According to r2SCAN meta-GGA, a nearest-neighbor Si_Hf–Si_Hf pair in o-HfO2 (Pca21, No. 29) has a (+/0) donor level above the valence band of 0.41 eV and a (0/2-) transition level above the valence band of 3.80 eV.
According to r2SCAN with HSE06 band edges, Rh on C's site in 4H-SiC (P63mc) (site 2a at 0 0 0.19) has a (+/0) donor level above the valence band of 2.53 eV, a (+/0) donor level below the conduction band of 0.61 eV, a (0/-) acceptor level above the valence band of 2.73 eV and a (0/-) acceptor level below the conduction band of 0.41 eV.